MnIr2Al3 (P4/mmm) / PBEsol / polycrystalline transverse sound velocity: 3.222 km/s / elastic Debye temperature θ_D: 453.7 K
LaLuO3 (R-3) / MACE-MPA-0 (machine-learned potential) / volume per atom: 16 Å³/atom
Mo2BC (Cmcm), Si substituting for C, 1 in 8 / PBEsol / DOS within ~0.4 eV of E_F: 0.393 states/eV per atom
monoclinic Ga7P2As5 (Cm, monoclinic), Ge_{As} defect (site 3 of 5), 1 in 10 / HSE06 (remark: doubtful: the cell isn't fully relaxed) / theoretical widest gap in the density of states around E_F: 1.076 eV / theoretical energy separation between the highest filled and lowest empty states: 0.000 eV